Calculated properties

GGA-PBE predicts that In2GaPSb2 (P3m1) has an elastic stiffness constant C44 of 22.27 GPa, a Poisson's ratio (Hill) of 0.270, an empirically estimated Vickers hardness of 3.685 GPa, a longitudinal wave velocity of the polycrystalline aggregate of 3.897 km/s, an isotropic aggregate VS of 2.188 km/s and a Debye temperature from elastic constants of 230.4 K. PET-OMAD-S (machine-learned potential) gives TiSiC2 (P6_3mc) an elastic stiffness constant C44 of 43.47 GPa, a Poisson's ratio (Hill) of 0.320, a longitudinal wave velocity of the polycrystalline aggregate of 8.838 km/s, an isotropic aggregate VS of 4.552 km/s and a Debye temperature from elastic constants of 669.5 K. SevenNet-0 (machine-learned potential) predicts that the Ag-Pt-Ni compound Ag2PtNi (P3m1) has an elastic stiffness constant C44 of 23.32 GPa, a Poisson's ratio (Hill) of 0.387, a longitudinal wave velocity of the polycrystalline aggregate of 3.905 km/s, an isotropic aggregate VS of 1.677 km/s and a Debye temperature from elastic constants of 225.9 K. PET-OMAD-S (machine-learned potential) predicts that ordered Hg0.8Zn0.2Te (I-4m2) has an elastic stiffness constant C44 of 20.08 GPa. PET-OMat-S (machine-learned potential) gives ordered GaAs0.5Sb0.5 (P-4m2) an elastic stiffness constant C44 of 40.64 GPa, a Poisson's ratio (Hill) of 0.240, an empirically estimated Vickers hardness of 4.776 GPa, a longitudinal wave velocity of the polycrystalline aggregate of 4.215 km/s, an isotropic aggregate VS of 2.467 km/s and a Debye temperature from elastic constants of 272.0 K. MACE-MPA-0 (machine-learned potential) predicts that MgLa2GeO6 (P4/mmm) has an elastic stiffness constant C44 of 82.11 GPa. MACE-MPA-0 (machine-learned potential) gives V4MoN5 (R-3m) an elastic stiffness constant C44 of 101.9 GPa and a Poisson's ratio (Hill) of 0.361. MACE-MPA-0 (machine-learned potential) predicts that MgCu5O6 (P3m1) has an elastic stiffness constant C44 of 17.97 GPa, a Poisson's ratio (Hill) of 0.430, a longitudinal wave velocity of the polycrystalline aggregate of 5.445 km/s, an isotropic aggregate VS of 1.904 km/s and a Debye temperature from elastic constants of 283.8 K. DFT-LDA predicts that K4PI (R-3m) (remark: doubtful: differences from other cells or methods may come from unequal k-meshes, smearings or other settings) has an elastic stiffness constant C44 of 7.17 GPa. optB86b-vdW predicts that gold has an elastic stiffness constant C44 of 32.23 GPa, a Poisson's ratio (Hill) of 0.435, a longitudinal wave velocity of the polycrystalline aggregate of 3.168 km/s, an isotropic aggregate VS of 1.075 km/s and a Debye temperature from elastic constants of 140.2 K. Experimentally, it has a C44 of 42 GPa (fcc, 298 K), a Poisson's ratio of 0.42 (fcc), a longitudinal speed of sound of 3240 m/s (293 K, hard drawn), a transverse speed of sound of 1.2 km/s (approximate) and a Debye temperature of 164 K (calorimetric, low temperature). GGA-PBEsol gives GaAl3Sb2As2 (R3m) an elastic stiffness constant C44 of 29.08 GPa, a Poisson's ratio (Hill) of 0.273, an empirically estimated Vickers hardness of 4.798 GPa, a longitudinal wave velocity of the polycrystalline aggregate of 4.843 km/s, an isotropic aggregate VS of 2.707 km/s and a Debye temperature from elastic constants of 302.7 K. MACE-MPA-0 (machine-learned potential) predicts that PbAs2O6 (P-31m) (on the lattice of HgAs2O6) has an elastic stiffness constant C44 of 70.39 GPa, a Poisson's ratio (Hill) of 0.324, a longitudinal wave velocity of the polycrystalline aggregate of 6.109 km/s, an isotropic aggregate VS of 3.116 km/s and a Debye temperature from elastic constants of 452.6 K. GGA-PBE gives ordered Ga0.5Al0.5Sb (R3m) an elastic stiffness constant C44 of 26.29 GPa, a Poisson's ratio (Hill) of 0.237, an empirically estimated Vickers hardness of 4.448 GPa, a longitudinal wave velocity of the polycrystalline aggregate of 4.291 km/s, an isotropic aggregate VS of 2.518 km/s and a Debye temperature from elastic constants of 266.3 K. Experimentally, Ga0.5Al0.5Sb (alloy, F-43m) has a Knoop hardness of 335 kgf/mm² (polycrystal). PET-MAD-S 1.6 (machine-learned potential) gives Zn4S3Se (P3m1) an elastic stiffness constant C44 of 27.77 GPa, a Poisson's ratio (Hill) of 0.301, a longitudinal wave velocity of the polycrystalline aggregate of 5.078 km/s, an isotropic aggregate VS of 2.707 km/s and a Debye temperature from elastic constants of 329.8 K. MACE-MPA-0 (machine-learned potential) gives manganese zirconium titanium oxide (Mn2ZrTiO6) (R3) an elastic stiffness constant C44 of 41.74 GPa, a Poisson's ratio (Hill) of 0.353, a longitudinal wave velocity of the polycrystalline aggregate of 6.774 km/s, an isotropic aggregate VS of 3.232 km/s and a Debye temperature from elastic constants of 469.8 K. DFT-LDA predicts that tin lead silicide (SnPbSi6) (P-42m) (remark: doubtful) has an elastic stiffness constant C44 of 53.96 GPa, a Poisson's ratio (Hill) of 0.263, a longitudinal wave velocity of the polycrystalline aggregate of 5.465 km/s, an isotropic aggregate VS of 3.100 km/s and a Debye temperature from elastic constants of 360.0 K.